an independent-particle absorption spectrum (r²SCAN+rVV10, shifted to HSE06's gap) run on AgAsOF₄ (No. 82) (remark: by direct transitions alone, 0.60 eV above the indirect gap) finished: photon energy at α = 1 × 10⁴ cm⁻¹ = 4.33 eV
r²SCAN+rVV10 with independent particles and HSE06's gap, where absorption reaches 1 per μm run on RbZnP (No. 194) finished: photon energy at α = 1 × 10⁴ cm⁻¹ = 1.56 eV
r²SCAN with independent particles and HSE06's gap, where absorption reaches 1 per μm run on NaY3SiS7 (P63) (remark: by direct transitions alone, 0.44 eV above the indirect gap) finished: photon energy at α = 1 × 10⁴ cm⁻¹ = 3.61 eV
r²SCAN with independent particles and HSE06's gap, where absorption reaches 1 per μm run on tetragonal Na₃SbS₄ (No. 114) (remark: 0.39 eV above the gap) finished: photon energy at α = 1 × 10⁴ cm⁻¹ = 3.51 eV
r²SCAN+rVV10 with independent particles and HSE06's gap, where absorption reaches 1 per μm run on YInP₂ (No. 156), gap: HSE06, wavelength: 589, thickness: 500 (remark: by direct transitions alone, 0.37 eV above the indirect gap) finished: photon energy at α = 1 × 10⁴ cm⁻¹ = 1.71 eV
r²SCAN with independent particles and HSE06's gap, where absorption reaches 1 per μm run on Sr2ZnMoO6 (I4/m) (remark: by direct transitions alone, 0.14 eV above the indirect gap) finished: photon energy at α = 1 × 10⁴ cm⁻¹ = 3.79 eV
r²SCAN with independent particles and HSE06's gap, where absorption reaches 1 per μm run on Cs₃PO₄ (No. 44), gap: HSE06, wavelength: 589, thickness: 500 finished: photon energy at α = 1 × 10⁴ cm⁻¹ = 5.98 eV
an independent-particle absorption spectrum (r²SCAN, shifted to HSE06's gap) run on CsAuSe (Cmcm) (remark: by direct transitions alone, 0.37 eV above the indirect gap) finished: photon energy at α = 1 × 10⁴ cm⁻¹ = 2.97 eV
r²SCAN with independent particles and HSE06's gap, where absorption reaches 1 per μm run on Na2C2 (I41/acd) (remark: by direct transitions alone, 0.49 eV above the indirect gap) finished: photon energy at α = 1 × 10⁴ cm⁻¹ = 5.17 eV
r²SCAN with independent particles and HSE06's gap, where absorption reaches 1 per μm run on K₂Cd₂Si₂O₇ (No. 162) (remark: by direct transitions alone, 1.14 eV above the indirect gap) finished: photon energy at α = 1 × 10⁴ cm⁻¹ = 5.53 eV
r²SCAN+rVV10 with independent particles and r²SCAN+rVV10's gap, where absorption reaches 1 per μm run on InGa₂Al₂Sb₅ (No. 160) finished: photon energy at α = 1 × 10⁴ cm⁻¹ = 0.90 eV
r²SCAN+rVV10 with independent particles and HSE06's gap, where absorption reaches 1 per μm run on gamma-GaSe finished: photon energy at α = 1 × 10⁴ cm⁻¹ = 2.10 eV
r²SCAN+rVV10 with independent particles and HSE06's gap, where absorption reaches 1 per μm run on NaNbTe₂ (No. 160), gap: HSE06, wavelength: 1064, thickness: 500 (remark: by direct transitions alone, 0.32 eV above the indirect gap) finished: photon energy at α = 1 × 10⁴ cm⁻¹ = 1.19 eV
r²SCAN with independent particles and HSE06's gap, where absorption reaches 1 per μm run on h-BaTiO₃ (remark: 0.34 eV above the gap) finished: photon energy at α = 1 × 10⁴ cm⁻¹ = 3.66 eV
r²SCAN+rVV10 with independent particles and r²SCAN+rVV10's gap, where absorption reaches 1 per μm run on Mg₂P₂Se₆ (No. 148) finished: photon energy at α = 1 × 10⁴ cm⁻¹ = 2.90 eV
r²SCAN+rVV10 with independent particles and HSE06's gap, where absorption reaches 1 per μm run on KSnSb (P63mc) finished: photon energy at α = 1 × 10⁴ cm⁻¹ = 1.35 eV
r²SCAN+rVV10 with independent particles and HSE06's gap, where absorption reaches 1 per μm run on Rb₃TaSe₄ (No. 62) finished: photon energy at α = 1 × 10⁴ cm⁻¹ = 3.36 eV
r²SCAN with independent particles and HSE06's gap, where absorption reaches 1 per μm run on Mg₂TaN₃ (No. 15) (remark: by direct transitions alone, 1.14 eV above the indirect gap) finished: photon energy at α = 1 × 10⁴ cm⁻¹ = 2.75 eV
r²SCAN+rVV10 with independent particles and HSE06's gap, where absorption reaches 1 per μm run on Cs₂Pd₃S₄ (No. 69) (remark: by direct transitions alone, 0.14 eV above the indirect gap) finished: photon energy at α = 1 × 10⁴ cm⁻¹ = 2.49 eV
an independent-particle absorption spectrum (r²SCAN, shifted to HSE06's gap) run on MoTeSe (No. 187) (remark: by direct transitions alone, 0.54 eV above the indirect gap) finished: photon energy at α = 1 × 10⁴ cm⁻¹ = 1.44 eV
r²SCAN with independent particles and optB88-vdW's gap, where absorption reaches 1 per μm run on Sr3AsP (R-3), gap: own, wavelength: 589, thickness: 500 (remark: by direct transitions alone, 0.19 eV above the indirect gap) finished: photon energy at α = 1 × 10⁴ cm⁻¹ = 1.13 eV
r²SCAN+rVV10 with independent particles and HSE06's gap, where absorption reaches 1 per μm run on NaMgAs (P4/nmm) finished: photon energy at α = 1 × 10⁴ cm⁻¹ = 1.87 eV
r²SCAN+rVV10 with independent particles and r²SCAN+rVV10's gap, where absorption reaches 1 per μm run on Sn2SeI2 (R-3m) finished: photon energy at α = 1 × 10⁴ cm⁻¹ = 1.48 eV
r²SCAN with independent particles and HSE06's gap, where absorption reaches 1 per μm run on GaSbO₄ (No. 18), gap: HSE06, wavelength: 532, thickness: 500 finished: photon energy at α = 1 × 10⁴ cm⁻¹ = 3.47 eV